Computed values

Compound & Space group & System & Theory & Result \\
\hline
Zr3TiO8 & Fmm2 & - & r2SCAN & lattice constant a 7.133 Å; lattice constant b 7.138 Å; lattice constant c 10.46 Å \\
stannite Cu₂CdSnSe₄ & - & Mn substituting for Cu, with 25% manganese & r2SCAN & lattice constant a 5.915 Å; lattice constant c 11.68 Å; mean distance from the doped site to its 4 nearest neighbours 2.533 Å; change in volume per atom 3.984 % \\